Computed values

We ran r2SCAN, of the electrons alone, at long wavelengths on CsTa(BO3)2 (R-3m) and found that its optical refractive index is 1.782 and its birefringence is 0.221. When CaGeSi (I41md) is calculated with PBEsol, the V/N is 21.4 Å^3/atom. When Pb2Bi2Te5 (P-3m1) is calculated with r2SCAN, the mean screening shift of the Te 3d5/2 core level is 0.32 eV. We ran r2SCAN+rVV10 on Ti7C3O5 (P3m1) and found that its calculated density is 4.86 g/cm³, its E_compound − E_competing phases is 93 meV atom⁻¹, its atomisation energy per atom is 6.99 eV/atom and its DOS at the Fermi level is 0.50 per eV per atom. We ran r2SCAN on boron trioxide-I and found that its hydrostatic piezoelectric charge coefficient is 0.0 pC/N, its maximum shear piezoelectric coefficient is 3.0 pC/N and its largest squared coupling factor of the thickness-shear mode is 1.5 %. We ran isotropic Eliashberg theory in PBEsol on TiSnTe (P4/nmm) and found that its Tc (isotropic Migdal–Eliashberg) is 0.0 K. We ran r2SCAN+rVV10 on BaPb4Se5 (I4/mmm) and found that its effective mass of electrons is 0.27 m0. When LiMgH3 (Pnma) is calculated with r2SCAN, the formation energy is -0.32 eV/atom. We ran r2SCAN+rVV10 on K2Ga3Se4 (P-6m2) (remark: without LO-TO splitting) and found that its highest phonon wavenumber at q = 0 (without LO–TO splitting) is 290 1/cm. We ran PBEsol on PbSn (P4/mmm) and found that its calculated density is 9.55 g/cm³ and its DOS at the Fermi level is 0.42 per eV per atom. When SrZn2O3 (Cmc21) is calculated with PBEsol, the formation energy is -1.91 eV/atom. We ran r2SCAN on BaSbO3 (Pm-3m) and found that its minimum plasma energy over polarizations is 4.19 eV, its solar absorptance of a flat surface is 46 % and its visible light transmittance of a 20 nm thick film is 96 %. We ran r2SCAN+rVV10 on Tl3HgBr5 (P4/mmm) (remark: without LO-TO splitting) and found that its highest phonon wavenumber at q = 0 (without LO–TO splitting) is 197 1/cm. We ran HSE06 on BaSnS2 (Cc) and found that its computed Eg (direct) is 2.32 eV and its computed Eg (with SOC) is 2.21 eV. Experimentally, BaSnS2 (monoclinic, P21/c) has a band gap of 2.4 eV. We ran r2SCAN+rVV10 on wurtzite magnesium sulfide and found that its static dielectric constant is 6.3. Experimentally, MgS (rock salt, Fm-3m) has a static permittivity of 11. When dicalcium nitride (I41/amd) is calculated with r2SCAN, the calculated density is 2.33 g/cm³, the atomisation energy per atom is 3.79 eV/atom and the DOS at the Fermi level is 0.26 per eV per atom.